Calculated properties

| Compound | Functional | Remark | Zero-frequency dielectric constant |
|---|---|---|---|
| amorphous silicon yttrium oxynitride (Si0.63Y0.37O0.815N0.667) | r2SCAN meta-GGA | a learned potential made the glass | 12.1 |